| Compound | Space group | Method | Result |
|---|---|---|---|
| In2Mg7La3 | R-3m | r²SCAN | interband imaginary permittivity ε″ at 3 eV 9.4; interband imaginary permittivity ε″ at 5 eV 4.4 |
| ZnRhLa | P-62m | r²SCAN | volume 20.7 A^3/atom |